Computed values

SrAgCrTe3(010) (No. 11), 8.4 Å film
functional: r²SCAN
γ_surf: 0.52 J m⁻²

Al3P2As (No. 36), cadmium-for-aluminum substitution (Cd_Al) (site 2 of 3), 1 in 36
functional: r²SCAN
remark: doubtful
substitution energy: 1.99 eV

Ruddlesden-Popper strontium orthotitanate, potassium-for-strontium substitution (K_Sr), 1 in 10
functional: r²SCAN
lattice parameter along the a axis: 3.897 Å
unit-cell parameter c: 12.62 Å
average distance from the impurity site to the 9 nearest atoms: 2.781 Å
lattice volume change on a per-atom basis: 0.664 %

InSn3Se4 (P4/mmm), neutral Sn-on-Se antisite (next to 1 In and 5 Sn), 32-atom cell, from the pure elements
functional: GGA-PBEsol
energy of formation: 1.51 eV

RbCrCl3 (No. 15)
functional: vdW-DF2
remark: not the ground state
computed energy gap: 0.67 eV

Y4Rh3Pd (No. 123), iridium-for-rhodium substitution (Ir_Rh) (site 3 of 3), 1 in 12
functional: BEEF-vdW
DOS within ~0.4 eV of EF: 0.537 states/eV per atom

BaAu3Bi3 (No. 176), neutral bismuth-site vacancy (V_Bi), 28-atom cell, from the pure elements
functional: LDA
remark: doubtful: it includes the strain energy of another functional's geometry
energy of formation: 1.73 eV

RuPt (P4/nmm), (110) surface, 5.7 Å film
functional: r2SCAN+D3(BJ)-ATM
remark: doubtful
DOS within ~0.2 eV of EF: 1.014 states/eV per atom